With harmonic transition-state theory on r2SCAN+rVV10//rev-vdW-DF2, we obtain for the reaction Zr(CH3)2Cp2* → Zr(CH3)2(Cp)* + (Cp)* on Si-terminated ZrSi2(021) (axes c < a < b) (remark: the same calculation in rev-vdW-DF2 missed its lab check on barriers; the path may rise further; only an estimate, as no saddle converged) a decadic logarithm of the forward rate coefficient in s⁻¹ at 200 °C of -10.3, a decadic logarithm of the forward rate coefficient in s⁻¹ at 300 °C of -6.4, a decadic logarithm of the forward rate coefficient in s⁻¹ at 400 °C of -3.6, a base-10 logarithm of the per-site reverse rate constant in s⁻¹ at 300 °C and unit coverages of -10.2 and a log10 of the reactive sticking probability at 300 °C of -13.1. With r2SCAN+rVV10, we obtain for initially clean GaAs(110) with 6.7 adsorbed HBr molecules per nm² (cell area 1.35 nm²) (remark: a rebuilt layer, which a real surface needn't reach) a mean net atomic charge (Bader) before modification, surface Ga that gains 1 added Br neighbours of 0.70 e, a ⟨q_Bader⟩ after modification, surface Ga coordinated by 1 added Br of 0.95 e, an average initial length of the Ga–As back bonds left unbroken by the modification, for surface Ga atoms that bond to 1 added Br of 2.438 Å and an avg. Ga-As back bond length, modified surface, intact bonds, surface Ga with 1 added Br of 2.433 Å. With r2SCAN ΔSCF on HSE06 geometries, we obtain for a Si atom (bonded to 4 O at 1.61 to 1.63 Å; 5.2 Å from the defect's centre; 1.4 Å into the amorphous SiO2 from the interface) at interstitial H (charge 0; spin moment 1 μB; 0.9 Å into the amorphous SiO2 from the interface) in a stack of SiO2 on Si0.75Ge0.25(001) strained to Si (remark: atoms' shifts narrowly missed their lab check; one small model of the interface; the alloy is an ordered stand-in; the mean of any spin-split line; the frozen core made Si's shifts 12% too large in test molecules; includes this model's interface dipole) a Si 2p binding energy minus its average over interior sites of the Si₀.₇₅Ge₀.₂₅ without the defect of 3.81 eV. Calculations on the reactant complex of the gas-phase abstraction Co(Me-amd)2 + CH3 → Co(CH3NC(CH2)NCH3)(Me-amd) + CH4 (quintet; Me-amd: N,N'-dimethylacetamidinate) with PBE0-D3(BJ)//ωB97X-D3(BJ) (remark: not checked against measurements) yield a 298 K enthalpy referenced to the isolated reactants of -7.9 kJ/mol.